Simulation summary

formula & symmetry & functional & remark & enthalpy of formation [eV/atom] & expt. \\
\hline
Ag$_4$Au$_4$Ge & I4/mmm & MS-B86bl & - & -0.02 & - \\
As$_6$CuPdZr$_4$ & I$\bar{4}$2m & DFT (PBEsol) & - & -0.82 & - \\
GeO$_6$Ru$_2$ & P$\bar{3}$1m & DFT (r2SCAN) & - & -1.25 & - \\
CoMo3 & Immm & DFT (r2SCAN) & - & 0.16 & - \\
Mn$_5$Rh & P$\bar{6}$2m & DFT (r2SCAN) & doubtful: a missing or small moment may come from starting with too little spin, or none & 0.40 & - \\
STe$_3$Zn$_4$ & P3m1 & DFT (PBEsol) & - & -0.45 & - \\
C$_2$Hf$_3$N$_2$Ti & Cmmm & LAK & doubtful: it includes the strain energy of another functional's geometry & -1.47 & - \\
CrVW & I4mm & DFT (r2SCAN) & - & 0.02 & - \\
Al$_3$BN$_4$ & R3m & hybrid DFT (HSE06) & - & -1.18 & - \\
AgInSrZn$_2$ & Imm2 & DFT (PBEsol) & - & -0.24 & - \\
Cr2InB & P63/mmc & DFT (PBEsol) & - & 0.06 & - \\
Al$_3$Cu$_2$Sr & P6/mmm & AM05 & - & -0.26 & - \\
CaMg$_2$PdPt & Cmcm & hybrid DFT (HSE06) & - & -0.76 & - \\
zinc silicon diphosphide & Cm & vdW-DF2 & - & -0.36 & ZnSiP2 (I-42d): formation enthalpy = -123.9 kJ/mol \\
normal spinel magnesium gallium oxide & - & DFT-LDA & doubtful: it includes the strain energy of another functional's geometry & -2.62 & - \\
GeHfIr & P$\bar{6}$m2 & vdW-DF-cx & - & -0.81 & - \\
ScBiS2 & P1 & DFT (PBEsol) & - & -1.27 & - \\
KMg2BO3Cl2 & R32 & DFT (r2SCAN) & - & -2.60 & - \\
KO$_6$SrTi$_2$ & P4/mmm & SevenNet-0 (machine-learned potential) & - & -2.74 & - \\
Fr1 I2 K2 O1 Rb1 & I4mm, #107 & r2SCAN+D3(BJ) & - & -1.63 & - \\
changchengite (BiIrS) & - & DFT (r2SCAN) & - & -0.35 & - \\
BaCa2P2 & P-3m1 & DFT-LDA & - & -1.18 & - \\
As$_2$CuGa$_3$Te$_2$ & P$\bar{4}$m2 & WC & doubtful: it includes the strain energy of another functional's geometry & -0.23 & - \\
HgO & R3m & DFT-LDA & doubtful: it includes the strain energy of another functional's geometry & -0.42 & HgO (Pnma): formation enthalpy = -90.79 kJ/mol (298 K) \\